Relaxed structures from a DFT study of the etch step (*Ge)3GeF + HCl(g) → (*Ge)2GeClF + *GeH (HCl breaking the Ge-Ge back bond) on Ge(111), with one F on each top Ge atom

They can include metastable forms and reference structures, such as a clean host or a free molecule. Learned potentials proposed many of the starting structures, and made any amorphous part.

A slab (ClF9Ge54H10), relaxed in r2SCAN+rVV10 with the first 27 atoms held:
74
Lattice="11.9997 0 0 -5.9999 10.3921 0 0 0 27.5" pbc="T T F"
H 0 0 6
H 4 0 6
H 8 0 6
H -2 3.464 6
H 2 3.464 6
H 6 3.464 6
H -4 6.928 6
H 0 6.928 6
H 4 6.928 6
Ge 0 0 7.541
Ge 4 0 7.541
Ge 8 0 7.541
Ge -2 3.464 7.541
Ge 2 3.464 7.541
Ge 6 3.464 7.541
Ge -4 6.928 7.541
Ge 0 6.928 7.541
Ge 4 6.928 7.541
Ge 0 2.309 8.358
Ge 4 2.309 8.358
Ge 8 2.309 8.358
Ge -2 5.773 8.358
Ge 2 5.773 8.358
Ge 6 5.773 8.358
Ge -4 9.237 8.358
Ge 0 9.237 8.358
Ge 4 9.237 8.358
Ge 0.003 2.309 10.792
Ge 4.002 2.311 10.792
Ge 8.005 2.308 10.791
Ge -1.995 5.772 10.792
Ge 2.004 5.771 10.794
Ge 6.003 5.773 10.794
Ge -3.998 9.236 10.793
Ge 0.003 9.236 10.787
Ge 4.006 9.235 10.793
Ge 2.005 1.153 11.611
Ge 6.005 1.152 11.601
Ge 10.006 1.151 11.612
Ge 0.006 4.616 11.617
Ge 4.006 4.617 11.62
Ge 8.005 4.616 11.609
Ge -1.994 8.082 11.607
Ge 2.004 8.082 11.605
Ge 6.006 8.08 11.622
Ge 6.007 1.147 14.043
Ge 2.003 8.082 14.048
Ge 2.005 1.151 14.058
Ge 10.008 1.15 14.059
Ge 0.006 4.615 14.066
Ge 4.004 4.619 14.072
Ge 8.01 4.619 14.055
Ge -1.989 8.082 14.052
Ge 6.007 8.076 14.073
Ge -1.995 3.458 14.805
Ge 2.006 3.456 14.809
Ge 6.013 3.453 14.784
Ge -3.983 6.926 14.803
Ge 0.009 6.927 14.801
Ge 3.998 6.932 14.806
Ge -5.992 10.388 14.807
Ge -1.991 10.39 14.796
Ge 2.007 10.389 14.796
F 0.011 0.006 16.54
F 4.023 0.007 16.53
F 7.999 0.003 16.53
F 2.013 3.445 16.543
F 6.04 3.394 16.529
F 9.989 3.454 16.539
F -3.932 6.923 16.533
F 0.014 6.931 16.534
F 3.949 6.955 16.536
H 6.143 4.541 18.306
Cl 5.988 5.656 18.916

A slab (ClF9Ge54H10), relaxed in r2SCAN+rVV10 with the first 27 atoms held:
74
Lattice="11.9997 0 0 -5.9999 10.3921 0 0 0 27.5" pbc="T T F"
H 0 0 6
H 4 0 6
H 8 0 6
H -2 3.464 6
H 2 3.464 6
H 6 3.464 6
H -4 6.928 6
H 0 6.928 6
H 4 6.928 6
Ge 0 0 7.541
Ge 4 0 7.541
Ge 8 0 7.541
Ge -2 3.464 7.541
Ge 2 3.464 7.541
Ge 6 3.464 7.541
Ge -4 6.928 7.541
Ge 0 6.928 7.541
Ge 4 6.928 7.541
Ge 0 2.309 8.358
Ge 4 2.309 8.358
Ge 8 2.309 8.358
Ge -2 5.773 8.358
Ge 2 5.773 8.358
Ge 6 5.773 8.358
Ge -4 9.237 8.358
Ge 0 9.237 8.358
Ge 4 9.237 8.358
Ge 0.003 2.307 10.793
Ge 4.004 2.309 10.794
Ge 8.003 2.307 10.794
Ge -1.997 5.769 10.793
Ge 2.006 5.77 10.793
Ge 6.003 5.771 10.796
Ge -3.999 9.236 10.793
Ge 0.002 9.236 10.789
Ge 4.005 9.234 10.794
Ge 2.006 1.152 11.612
Ge 6.004 1.151 11.612
Ge 10.005 1.151 11.614
Ge 0.006 4.615 11.612
Ge 4.006 4.616 11.624
Ge 8.004 4.616 11.619
Ge -1.995 8.08 11.605
Ge 2.002 8.08 11.605
Ge 6.005 8.078 11.622
Ge -1.991 8.082 14.049
Ge 1.999 8.083 14.048
Ge 10.006 1.147 14.061
Ge 2.007 1.152 14.059
Ge 6.005 1.151 14.059
Ge 0.01 4.614 14.059
Ge 4.008 4.618 14.077
Ge 8.008 4.61 14.07
Ge 6.001 8.078 14.075
Ge -1.985 3.455 14.803
Ge 2.009 3.458 14.81
Ge 6.009 3.455 14.813
Ge -3.985 6.925 14.795
Ge 0.006 6.924 14.799
Ge 3.992 6.931 14.808
Ge -5.989 10.391 14.806
Ge -1.993 10.387 14.803
Ge 2.005 10.386 14.804
F 0.022 0.009 16.54
F 2 3.448 16.543
F 6.034 3.41 16.545
F -1.974 3.456 16.537
F -3.925 6.94 16.54
F -0.001 6.927 16.533
F 3.943 6.963 16.538
F -1.998 10.366 16.537
F 2.009 10.375 16.537
H 7.097 6.294 18.357
Cl 6.027 5.863 18.913

A slab (ClF9Ge54H10), relaxed in r2SCAN+rVV10 with the first 27 atoms held:
74
Lattice="11.9997 0 0 -5.9999 10.3921 0 0 0 27.5" pbc="T T F"
H 0 0 6
H 4 0 6
H 8 0 6
H -2 3.464 6
H 2 3.464 6
H 6 3.464 6
H -4 6.928 6
H 0 6.928 6
H 4 6.928 6
Ge 0 0 7.541
Ge 4 0 7.541
Ge 8 0 7.541
Ge -2 3.464 7.541
Ge 2 3.464 7.541
Ge 6 3.464 7.541
Ge -4 6.928 7.541
Ge 0 6.928 7.541
Ge 4 6.928 7.541
Ge 0 2.309 8.358
Ge 4 2.309 8.358
Ge 8 2.309 8.358
Ge -2 5.773 8.358
Ge 2 5.773 8.358
Ge 6 5.773 8.358
Ge -4 9.237 8.358
Ge 0 9.237 8.358
Ge 4 9.237 8.358
Ge 4 2.248 10.745
Ge -0.007 2.316 10.796
Ge 8.011 2.316 10.796
Ge -1.998 5.781 10.796
Ge 2.013 5.769 10.796
Ge 5.99 5.766 10.796
Ge -4.023 9.213 10.808
Ge 0.025 9.216 10.808
Ge 4.002 9.254 10.813
Ge 4.002 4.534 11.511
Ge 1.995 1.145 11.58
Ge 6.01 1.148 11.58
Ge 0.006 4.629 11.614
Ge 8.001 4.628 11.616
Ge -1.997 8.089 11.622
Ge 10.003 1.167 11.661
Ge 2.037 8.071 11.676
Ge 5.968 8.068 11.678
Ge 4.009 4.572 13.918
Ge 2.031 1.246 14.007
Ge 5.982 1.243 14.007
H 4.009 6.102 14.022
Ge 10.004 1.184 14.128
Ge -0.005 4.67 14.064
Ge 8.017 4.671 14.066
Ge -1.992 8.143 14.073
Ge 1.974 8.164 14.149
Ge 6.042 8.17 14.151
Ge 0.079 0.115 14.837
Ge 4.007 0.077 14.785
Ge 7.934 0.109 14.836
Ge -1.993 3.507 14.825
Ge 2.011 3.538 14.783
Ge 6.006 3.535 14.783
Ge -3.972 6.97 14.843
Ge -0.011 6.968 14.843
Ge 4.009 7.684 15.424
F 4.003 9.134 16.419
F 4.009 0.08 16.519
F 7.705 0.235 16.55
F 2.057 3.483 16.515
F 5.958 3.481 16.515
F 0.307 0.237 16.551
F -1.989 3.543 16.559
F -3.953 6.927 16.578
F -0.025 6.924 16.578
Cl 4.008 6.143 16.902

A slab (ClF9Ge54H10), relaxed in r2SCAN+rVV10 with the first 27 atoms held:
74
Lattice="11.9997 0 0 -5.9999 10.3921 0 0 0 27.5" pbc="T T F"
H 0 0 6
H 4 0 6
H 8 0 6
H -2 3.464 6
H 2 3.464 6
H 6 3.464 6
H -4 6.928 6
H 0 6.928 6
H 4 6.928 6
Ge 0 0 7.541
Ge 4 0 7.541
Ge 8 0 7.541
Ge -2 3.464 7.541
Ge 2 3.464 7.541
Ge 6 3.464 7.541
Ge -4 6.928 7.541
Ge 0 6.928 7.541
Ge 4 6.928 7.541
Ge 0 2.309 8.358
Ge 4 2.309 8.358
Ge 8 2.309 8.358
Ge -2 5.773 8.358
Ge 2 5.773 8.358
Ge 6 5.773 8.358
Ge -4 9.237 8.358
Ge 0 9.237 8.358
Ge 4 9.237 8.358
Ge -3.947 9.268 10.745
Ge -0.01 2.312 10.795
Ge 4.009 2.341 10.808
Ge 7.994 2.304 10.795
Ge -2 5.761 10.795
Ge 1.987 5.763 10.812
Ge 6.001 5.786 10.796
Ge 0.031 9.226 10.807
Ge 4.01 9.228 10.795
Ge 6.074 8.123 11.51
Ge 5.996 1.148 11.62
Ge 9.994 1.144 11.613
Ge 2.005 1.164 11.578
Ge 7.992 4.613 11.615
Ge -1.989 8.077 11.578
Ge -0.009 4.609 11.659
Ge 3.997 4.653 11.677
Ge 2.029 8.056 11.674
Ge 6.044 8.098 13.916
Ge 1.936 1.082 14.004
H 4.72 7.331 14.019
Ge -2.085 8.054 14.004
Ge 5.952 1.118 14.069
Ge 9.954 1.133 14.063
Ge 3.946 4.539 14.149
Ge -0.023 4.601 14.125
Ge 7.964 4.578 14.065
Ge 1.917 8.064 14.147
Ge 1.941 3.338 14.833
Ge 5.978 3.419 14.841
Ge 9.967 3.437 14.822
Ge -0.127 6.931 14.833
Ge 7.942 6.888 14.78
Ge -2.062 10.348 14.781
Ge 5.941 10.345 14.782
Ge 1.96 10.382 14.84
Ge 3.35 6.542 15.423
F 2.091 5.822 16.419
F 1.948 3.079 16.547
F 7.965 6.958 16.512
F -0.351 7.067 16.546
F -2.062 10.346 16.515
F 6.013 10.332 16.513
F 7.992 0.024 16.575
F 6.026 3.423 16.575
F 9.939 3.415 16.556
Cl 4.684 7.312 16.9
